Within r2SCAN, an H atom (neighbours Zn at 1.69 Å (which has 4 O), Ga at 2.10 Å (4 O); nearest O at 2.20 and 2.25 Å) with the most spin in its sphere at interstitial H (charge 0; as H on metal; nearest metals Zn at 1.7 Å, Ga at 2.1 Å, Zn at 2.8 Å, Ga at 3.2 Å and In at 3.4 Å) in amorphous InGaZnO₄ cooled from the melt at 3 K/ps (remark: a learned potential made the glass; this form is never the stable one in HSE06) is found to have an isotropic ¹H hyperfine coupling of 882 MHz, a principal ¹H hyperfine value (smallest in size) of 879 MHz, a principal ¹H hyperfine value (middle in size) of 882 MHz and a principal ¹H hyperfine value (largest in size) of 885 MHz. an isolated neutral Cr–Hg atom pair (lowest electronic state found, classical scattering, repulsive part of the potential, vs. center-of-mass energy) was studied in scalar-relativistic PBE0 (remark: not checked against measurements), where its momentum-transfer cross section (at 100 eV) equals 4.68 Å², its momentum-transfer cross section (at 300 eV) equals 2.87 Å², its momentum-transfer cross section (at 1000 eV) equals 1.61 Å² and its momentum-transfer cross section (at 3000 eV) equals 0.878 Å². a bilayer of MoSSe (S-Mo-Se from the bottom) on MoSe2 in AbA BcB stacking (sites lettered from the bottom, anions in capitals, strained to a common lattice) was studied in rev-vdW-DF2 (remark: not checked against measurements), where its electrostatic potential step (vacuum above minus below) equals 550.5 mV, its interlayer shear mode of rigid layers equals 20.4 cm-1 and its interlayer breathing mode of rigid layers equals 32.1 cm-1. Within ωB97X-D3(BJ), gaseous WCl5(SMe2) (name: pentachloro(dimethyl sulfide)tungsten) is found to have a zero-point energy of 2.334 eV. a cluster of 3 tungsten atoms on the (0001) face of α-Al₂O₃ fluorinated with 15.3 bridging fluorine atoms per square nanometer (lowest total energy among the structures sampled, no cluster-surface reaction) was studied in r²SCAN+rVV10 (remark: this method missed its lab check; the flat form isn't level), where its binding energy per atom against isolated adatoms (positive if bound) equals 2.70 eV, its energy to detach one atom as an isolated adatom equals 4.35 eV, its energy per atom relative to the bulk metal equals 5.48 eV and its binding energy per atom against free atoms (positive if bound) equals 2.87 eV. A full inhibitor layer of hexanethiol (bound by HexSH → C6H13S* + ½ H2) on bare (0001) face of ruthenium (1.57 nm² slab cell, inhibitor loading 5.7 molecules/nm²) was studied in rev-vdW-DF2//r²SCAN+rVV10 (remark: r2SCAN+rVV10 missed its lab check on layers' densities and losses), where its mean reaction energy per molecule equals -2.39 eV and its reaction energy of putting back the most weakly held molecule equals -2.22 eV. Within LC-ωPBE-D3(BJ)/SMD//B3LYP-D4, the rupture by HF in an aqueous medium of the silicon-silicon bond in the SiH(GeH₃)(SiH₃)-SiH₃ cluster used to model SiGe (3 added explicit waters, c(etchant) = 1 mol/L, along the associative path) (remark: this method missed its lab check; in ωB97M-V/SMD it lies below a neighboring minimum, so is no barrier from that side) is found to have a Gibbs energy of the first transition state relative to the separated reactants (Si-F forms and 2 H transfers, 25 °C) of 85.1 kJ/mol. Hf₀.₅Zr₀.₅O₂:Gd (Pca2₁, 6.25% cation-site substitution, 1.56% of O sites vacant for charge balance) (film constrained in plane to the (111) net of the polar phase, biaxially strained by -3%, own lowest-energy orientation, alloy modeled by one Hf₁₅Zr₁₅Gd₂O₆₃ SQS) was studied in r²SCAN+rVV10, where its mean Bader charge of Gd equals 2.19 e, its mean Bader charge of Hf equals 2.72 e, its mean Bader charge of Zr equals 2.68 e and its mean Bader charge of O equals -1.35 e. Within harmonic transition-state theory on optB88-vdW//rev-vdW-DF2, the H-transfer step from adsorbed CH₂N to the Mo(321) surface, CH₂N* → HCN* + H* (remark: the same calculation in rev-vdW-DF2 missed its lab check on barriers) is found to have a log10 of the forward rate constant in s⁻¹ (200 °C) of 7.1, a log10 of the forward rate constant in s⁻¹ (300 °C) of 8.2, a log10 of the forward rate constant in s⁻¹ (400 °C) of 9.0 and a log10 of the backward rate constant in s⁻¹ (300 °C, per site at unit coverages) of 3.6. Within PBE0-D3(BJ), gaseous GeMe3 is found to have a dipole moment of 0.63 D, a HOMO energy of -5.24 eV, a calculated HOMO-LUMO gap of 3.33 eV, a zero-point energy of 285.1 kJ/mol, a standard entropy at 298 K of 354 J/(mol K) and a harmonic wavenumber of the strongest infrared band of 840 cm-1. Within PBEsol, wurtzite-structure Ga₀.₇₅Sc₀.₂₅N with 2.08% of its cation sites occupied by La (fully relaxed, single Ga₃₅Sc₁₂LaN₄₈ SQS) (remark: not checked against measurements) is found to have a lattice constant a of 3.284 Å and a lattice constant c of 5.216 Å. Vacancy-mediated Ru diffusion in CMo in P6̄m2 (on the Mo sublattice, in a pair with one Mo vacancy) was studied in HSE06 on r²SCAN geometries (remark: not checked against measurements; a hybrid on so coarse a k-mesh is unreliable in a metal; activation energies built on it missed their lab check), where its migration barrier (along [001]) equals 3.41 eV. Zn(acac) adsorbed on Cu(111) (acac: acetylacetonate) was studied in rev-vdW-DF2, where its net Bader charge on the adsorbate equals 0.04 e, its work function change on adsorption (one adsorbate per 0.9 nm²) equals -1.22 eV and its highest harmonic wavenumber of the adsorbate equals 3108 cm-1. Within rev-vdW-DF2, hydrogen transfer from adsorbed Ta(CH₃O)(NH) to the N-terminated ε-TaN(101̄1) surface to form adsorbed Ta(CH₃O)N (remark: this method puts whole depositions too far uphill) is found to have a reaction energy (each species adsorbed separately) of -0.72 eV. Within r2SCAN, a suspended (100)-oriented film, 1.12 nm in thickness, of PtSi in Pnma (16 atomic planes, both surfaces ending in Si 0.96 Å above the adjacent Pt plane as cut) is found to have a density of states at the Fermi level of 0.187 states/(eV atom). an isolated neutral Fe–Rb atom pair (lowest unrestricted SCF solution located) was studied in scalar-relativistic r²SCAN, where its net number of unpaired spins (0.6 Å apart) equals 1, its net number of unpaired spins (0.7 Å apart) equals 1, its net number of unpaired spins (0.8 Å apart) equals 1, its net number of unpaired spins (0.9 Å apart) equals 1, its net number of unpaired spins (1 Å apart) equals 1 and its net number of unpaired spins (1.1 Å apart) equals 1. wurtzite-structure GaN with 33.3% of its cation sites occupied by Lu ((0001)-oriented film at -1% biaxial strain, single Ga₃₂Lu₁₆N₄₈ special quasirandom structure, monodomain) was studied in r2SCAN (remark: not checked against measurements), where its piezoelectric constant e33 equals 1.36 C/m², its piezoelectric constant e31 equals -0.57 C/m², its piezoelectric constant e15 equals -0.33 C/m² and its piezoelectric constant e31,f of a clamped film equals -1.25 C/m². The reaction Ru(PhEt)(Et-chd) → Ru(PhEt)* + Et-chd (Ru(PhEt)(Et-chd) = (1-ethyl-1,4-cyclohexadiene)(ethylbenzene)ruthenium) at a full inhibitor layer of (dimethylamino)trimethylsilane (bound by SiMe3(NMe2) + H* → SiC3H9* + C2H7N; 2.8 per nm²) on amorphous SiO₂ with 4.1 OH/nm² (cell footprint 1.45 nm²) was studied in ωB97M-V//r²SCAN+rVV10 (remark: not checked against measurements; one patch of a glass that a learned potential made; other bonds change too; the slab has a lower form), where its reaction energy (from the separated reactants to the separated products) equals 1.41 eV. the aqueous species MgF(H₂O)₅⁺ (geometry: octahedral, multiplicity: 1) was studied in B3LYP-D4/C-PCM with no outer waters, where its bond length from Mg to F equals 1.891 Å, its shortest bond length from Mg to water equals 2.114 Å and its longest bond length from Mg to water equals 2.125 Å. Within r²SCAN (VASP), palladium on an aluminum site at an antiphase domain boundary lying on (111) in Al₃Sc in Pm3̄m (displacement vector 1/2[11̄0], relative to its bulk site) (remark: not checked against measurements) is found to have a site energy (1.1 Å from the fault's middle, beside 8 Al and 4 Sc) of 0.230 eV, a site energy (1.1 Å from the fault's middle, beside 9 Al and 3 Sc) of 0.099 eV, a site energy (3.5 Å from the fault's middle, beside 4 Sc and 8 Al) of 0.256 eV and a site energy (10.6 Å from the fault's middle, beside 4 Sc and 8 Al) of 0.000 eV. Within PBEsol, antimony cluster containing 2 atoms, supported on tungsten(110) (lowest total energy among the structures sampled, no cluster-surface reaction) (remark: the same calculation in r2SCAN+rVV10 missed its lab check) is found to have a binding energy per atom against isolated adatoms (positive if bound) of -0.09 eV, an energy to detach one atom as an isolated adatom of -0.18 eV and a binding energy per atom against free atoms (positive if bound) of 4.96 eV. An N atom (bonded to C and N, and to Hf of the surface) of intact adsorbed 1,2,4-triazole on amorphous HfO₂ with 6.7 OH groups/nm² (adsorbed at an areal density of 0.84/nm²) was studied in PBEsol ΔSCF on r²SCAN+rVV10 geometries (remark: its lab check passed, but had no case like this; one small patch, and a learned potential made the glass), where its core-level N 1s binding energy (from the vacuum level of the adsorbate-free surface, calibrated to one measured line) equals 405.17 eV. Within r²SCAN-D4/SMD//B3LYP-D4, the breaking of the Si-O bond in a cluster model of SiO₂, SiF₃-OSi(OH)₂F, on reaction with HF in the aqueous phase (3 added explicit waters, c(etchant) = 1 mol/L, along the associative path) (remark: this method missed its lab check; the change with temperature is unreliable) is found to have a log10 of the Eyring rate per bond in s⁻¹ (80 °C, 1 mol/L of etchant) of 8.9. Within LAK ΔSCF on r²SCAN geometries, an O atom (of a hydroxyl; neighbours In at 2.24 Å (which has 5 O), In at 2.26 Å (6 O), In at 2.32 Å (6 O); H at 0.984 Å; 0.98 Å from the defect) at interstitial H (charge -1; as a hydroxyl; nearest metals In at 2.3 Å, Zn at 2.5 Å, In at 2.6 Å, Zn at 2.8 Å and In at 2.9 Å) in In-Ga-Zn oxide (amorphous, 4:2:3 metal atomic ratio) (remark: a learned potential made the glass; metals trap two of the electrons, and in HSE06 such forms are almost never as stable as charge +1; includes a lasting rearrangement of the glass; without the cell's charged background, about 0.2 eV higher per unit of positive charge) is found to have a core-level O 1s binding-energy shift (relative to its element's mean in the defect-free film) of 1.29 eV. Within PBEsol, rutile TiO₂ codoped with 1 Sr_Ti and 2 F_O per 16 f.u. (energetically most favorable arrangement found, stress-free (P1), referred to the ideal rutile cell with a ≤ b) (remark: not checked against measurements; the rutile cell can't hold a distortion that may lower it; the cell is polar, so this may be a frozen ferroelectric's response; undoped rutile TiO2 comes out much too soft; includes local shifts around the defects) is found to have an ionic polarization from formal charges of 11.1 μC/cm². Li on the Al site (Li_Al) in AlNi in Pm3̄m was studied in optB86b-vdW on r²SCAN geometries (remark: not checked against measurements), where its solution energy (against bulk Li and bulk Al) equals 0.94 eV. Hf₀.₅Zr₀.₅O₂:Dy (Pca2₁, 18.8% cation-site substitution, 4.69% of O sites vacant for charge balance) (zero stress, single Hf₁₃Zr₁₃Dy₆O₆₁ SQS, single domain, axis 1 ∥ long axis, axis 3 ∥ P (fluorite reference)) was studied in r²SCAN+rVV10 (remark: the polar phase is strongly distorted; a more distorted form of the stress-free polar phase is lower; functionals disagree widely), where its clamped-ion piezoelectric constant e33 equals 0.41 C/m² and its internal-strain part of the piezoelectric constant e33 equals -0.63 C/m². Fe on Ti's site in rutile TiO2 in P42/mnm (charge 0, spin 2, about D2h symmetry) was studied in PBEsol on HSE06 geometries, where its net spin on all the Fe atoms equals 3.10 electrons, its net spin on all the O atoms equals 0.71 electrons and its net spin on all the Ti atoms equals 0.19 electrons. Within HSE06 on r²SCAN geometries, a Ga atom (bonded to 4 O at 1.80 to 1.89 Å) in In-Ga-Zn oxide (amorphous, 3:1:2 metal atomic ratio) (defect-free, melt-quenched sample 7) (remark: such values missed their lab check; a learned potential made the glass) is found to have a quadrupole coupling C_Q of ⁷¹Ga of 5.7 MHz. Within r²SCAN + dilute-defect thermodynamics, Zr2Si in I4/mcm (0.2 at.% excess Si) (remark: this method missed its lab check on diffusion in compounds) is found to have an effective activation energy at 300 °C of diffusion by the Si vacancy, formation plus migration (along c) of 5.79 eV, an effective activation energy at 300 °C of diffusion by the Zr vacancy, formation plus migration (along c) of 4.74 eV, an effective activation energy at 300 °C of diffusion by the Zr antisite-vacancy pair, formation plus migration (along c) of 11.82 eV, an effective activation energy at 300 °C of diffusion by the divacancy, formation plus migration (along c) of 7.55 eV, an effective activation energy at 300 °C of diffusion by the Si interstitial, formation plus migration (along c) of 2.74 eV and an effective activation energy at 300 °C of diffusion by the Zr interstitial, formation plus migration (along c) of 7.68 eV. Within transition-state theory on ωB97M-V//PBE0-D3(BJ), the gas-phase reaction PH2(SH) → PH + H2S (remark: not checked against measurements; the products need a change of spin) is found to have a log10 of the high-pressure rate constant in s⁻¹ (200 °C) of -13.5, a log10 of the high-pressure rate constant in s⁻¹ (300 °C) of -8.8 and a log10 of the high-pressure rate constant in s⁻¹ (400 °C) of -5.4. Within r²SCAN-D4//ωB97X-D3(BJ), the gas-phase ion-pair formation e⁻ + GeMe2(iPr) → GeMe(iPr)⁺ + CH3⁻ + e⁻ (remark: not checked against measurements) is found to have a thermochemical threshold energy at 0 K of 9.60 eV.